Computed values

crystal  case  functional  remark  result
amorphous SiC:H with a hydrogen content of 42 at.% (simulation cell Si40C44H60)  reaction Si-C + H2S → Si-SH + H-C of one molecule with one Si-C bond, at one 1.89 Å bond picked for a low product, with the attacked Si bonded to 4 C, and the leaving C to 1 H and 3 Si at angles of 84°, 113° and 116° to the bond, in the product  r²SCAN+rVV10  the glass is a bond-switching model  Bader charge on the attacked Si atom 2.71 e; net Bader charge on the departing C -1.39 e; Bader charge of the sulfur from the molecule -0.63 e; Bader charge of the transferred hydrogen 0.01 e
amorphous Si28B24N54C8H10 cell representing SiBCN with 8 at.% H  reaction Si-N + CH3OH → Si-OCH3 + H-N of one molecule with one Si-N bond, at one 1.78 Å bond picked as typical, with the attacked Si bonded to 4 N, and the leaving N to 3 Si at angles of 111° and 122° to the bond, in the product  r²SCAN+rVV10  the glass is a bond-switching model  Bader charge on the attacked Si atom 3.10 e; net Bader charge on the departing N -2.00 e; Bader charge of the oxygen from the molecule -1.42 e; Bader charge of the transferred hydrogen 0.46 e
hydrogenated amorphous silicon, with 10% H (modelled as H12Si108)  reaction Si-Si + H2S → Si-SH + H-Si of one molecule with one Si-Si bond, at one 2.45 Å bond picked for a low product, with the attacked Si bonded to 1 H and 3 Si, and the leaving Si to 4 Si at angles of 109°, 119° and 122° to the bond, at the transition state  r²SCAN+rVV10  a learned potential made the glass; other bonds change too  Bader charge on the attacked Si atom 0.86 e; net Bader charge on the departing Si 0.05 e; Bader charge of the sulfur from the molecule -0.32 e; Bader charge of the transferred hydrogen -0.23 e
amorphous-phase Si2N2O  reaction Si-N + H2S → Si-SH + H-N of one molecule with one Si-N bond, at one 1.72 Å bond picked for a low transition state, with the attacked Si bonded to 1 O and 3 N, and the leaving N to 3 Si at angles of 87° and 122° to the bond, in the product  r²SCAN+rVV10  a learned potential made the glass; the attacked bond doesn't fully break  Bader charge on the attacked Si atom 3.04 e; net Bader charge on the departing N -2.01 e; Bader charge of the sulfur from the molecule -0.59 e; Bader charge of the transferred hydrogen 0.44 e
densified amorphous SiO2  reaction Si-O + H2 → Si-H + H-O of one molecule with one Si-O bond, at one 1.65 Å bond picked for a low transition state, with the attacked Si bonded to 4 O, and the leaving O to 2 Si at an angle of 124° to the bond, in the product  r²SCAN+rVV10  the glass is a bond-switching model  Bader charge on the attacked Si atom 3.12 e; net Bader charge on the departing O -1.49 e; q_Bader(attacking H of the molecule) -0.65 e; Bader charge of the transferred hydrogen 0.67 e
organosilicate glass (SiCOH) with CH2 as a quarter of its bridges (modelled as Si32C16O48H32)  reaction Si-C + H2S → Si-SH + H-C of one molecule with one Si-C bond, at one 1.9 Å bond picked for a low product, with the attacked Si bonded to 1 O and 3 C, and the leaving C to 2 H and 2 Si at angles of 108°, 109° and 117° to the bond, with the molecule beside it, before it reacts  r²SCAN+rVV10  the glass is a bond-switching model  Bader charge on the attacked Si atom 2.92 e; net Bader charge on the departing C -1.45 e; Bader charge of the sulfur from the molecule 0.05 e; Bader charge of the transferred hydrogen -0.01 e
borophosphosilicate glass with three B and two P to 14 Si (modelled as Si28B6P4O75)  reaction Si-O + H2S → Si-SH + H-O of one molecule with one Si-O bond, at one 1.62 Å bond picked as typical, with the attacked Si bonded to 4 O, and the leaving O to 2 Si at an angle of 143° to the bond, with the molecule beside it, before it reacts  r²SCAN+rVV10  the glass is a bond-switching model  Bader charge on the attacked Si atom 3.28 e; net Bader charge on the departing O -1.63 e; Bader charge of the sulfur from the molecule 0.08 e; Bader charge of the transferred hydrogen -0.02 e
amorphous SiO2 with one OH group per six Si atoms (Si36O75H6 model)  reaction Si-O + HBr → Si-Br + H-O of one molecule with one Si-O bond, at one 1.61 Å bond picked as typical, with the attacked Si bonded to 4 O, and the leaving O to 2 Si at an angle of 156° to the bond, at the transition state  r²SCAN+rVV10  the glass is a bond-switching model  Bader charge on the attacked Si atom 3.17 e; net Bader charge on the departing O -1.54 e; Bader charge of the bromine from the molecule -0.62 e; Bader charge of the transferred hydrogen 0.63 e
amorphous-phase Zn2SiO4  reaction Si-O + H2 → Si-H + H-O of one molecule with one Si-O bond, at one 1.62 Å bond picked for a low transition state, with the attacked Si bonded to 4 O, and the leaving O to 1 Si and 2 Zn at angles of 120° and 141° to the bond, at the transition state  r²SCAN+rVV10  a learned potential made the glass; other bonds change too; reducing the cations instead may be far more favourable; the attacked bond doesn't fully break  Bader charge on the attacked Si atom 3.23 e; net Bader charge on the departing O -1.50 e; q_Bader(attacking H of the molecule) -0.41 e; Bader charge of the transferred hydrogen 0.67 e
amorphous-phase HfSiO4  reaction Si-O + NH3 → Si-NH2 + H-O of one molecule with one Si-O bond, at one 1.6 Å bond picked for a low transition state, with the attacked Si bonded to 4 O, and the leaving O to 2 Si at an angle of 130° to the bond, in the product  r²SCAN+rVV10  a learned potential made the glass; the attacked bond doesn't fully break  Bader charge on the attacked Si atom 3.23 e; net Bader charge on the departing O -1.54 e; Bader charge of the nitrogen from the molecule -1.64 e; Bader charge of the transferred hydrogen 0.67 e
silicon-rich amorphous SiN:H containing 13 at.% hydrogen (modeled as Si52N56H16)  reaction Si-H + H2 → Si-H + H2 of one molecule with one Si-H bond, at one 1.49 Å bond picked as typical, with the attacked Si bonded to 1 H, 1 N and 2 Si, and the leaving H to 1 Si, at the transition state  r²SCAN+rVV10  the glass is a bond-switching model; other bonds change too  Bader charge on the attacked Si atom 1.52 e; net Bader charge on the departing H -0.38 e; q_Bader(attacking H of the molecule) -0.50 e; Bader charge of the transferred hydrogen 0.08 e
porous low-k organosilicate glass (SiCOH) with two methyl groups per three Si atoms (simulated as Si27C18O45H54)  reaction Si-O + CH3OH → Si-OCH3 + H-O of one molecule with one Si-O bond, at one 1.61 Å bond picked as typical, with the attacked Si bonded to 4 O, and the leaving O to 2 Si at an angle of 143° to the bond, with the molecule beside it, before it reacts  r²SCAN+rVV10  the glass is a bond-switching model  Bader charge on the attacked Si atom 3.27 e; net Bader charge on the departing O -1.64 e; Bader charge of the oxygen from the molecule -1.19 e; Bader charge of the transferred hydrogen 0.62 e
borosilicate glass with an atomic ratio B:Si = 4:15 (modeled as Si30B8O72)  reaction Si-O + H2 → Si-H + H-O of one molecule with one Si-O bond, at one 1.63 Å bond picked for a low transition state and for a low product, with the attacked Si bonded to 4 O, and the leaving O to 1 B and 1 Si at an angle of 137° to the bond, at the transition state  r²SCAN+rVV10  the glass is a bond-switching model  Bader charge on the attacked Si atom 3.21 e; net Bader charge on the departing O -1.52 e; q_Bader(attacking H of the molecule) -0.50 e; Bader charge of the transferred hydrogen 0.44 e
amorphous-phase Hf2Si2O5N2  reaction Si-N + HCl → Si-Cl + H-N of one molecule with one Si-N bond, at one 1.7 Å bond picked for a low transition state, with the attacked Si bonded to 3 O and 1 N, and the leaving N to 2 Si and 2 Hf at angles of 88°, 121° and 142° to the bond, at the transition state  r²SCAN+rVV10  a learned potential made the glass; the highest of 2 saddles; the attacked bond doesn't fully break  Bader charge on the attacked Si atom 3.22 e; net Bader charge on the departing N -2.12 e; Bader charge of the chlorine from the molecule -0.51 e; Bader charge of the transferred hydrogen 0.39 e
amorphous SiOₓ with x = 1.75 (modelled as Si40O70)  reaction Si-O + HBr → Si-Br + H-O of one molecule with one Si-O bond, at one 1.63 Å bond picked for a low transition state, with the attacked Si bonded to 3 O and 1 Si, and the leaving O to 2 Si at an angle of 129° to the bond, with the molecule beside it, before it reacts  r²SCAN+rVV10  the glass is a bond-switching model  Bader charge on the attacked Si atom 2.44 e; net Bader charge on the departing O -1.63 e; Bader charge of the bromine from the molecule -0.11 e; Bader charge of the transferred hydrogen 0.14 e
FSG (SiOF) with 7 at.% F (modeled as Si36F8O68)  reaction Si-O + H2S → Si-SH + H-O of one molecule with one Si-O bond, at one 1.63 Å bond picked for a low product, with the attacked Si bonded to 4 O, and the leaving O to 2 Si at an angle of 128° to the bond, before the molecule comes  r²SCAN+rVV10  the glass is a bond-switching model  Bader charge on the attacked Si atom 3.27 e; net Bader charge on the departing O -1.63 e